First-principles data

| crystal | space group | functional | formation energy [eV/atom] |
|---|---|---|---|
| tetragonal USbTe | #129 | r2SCAN meta-GGA | -0.96 |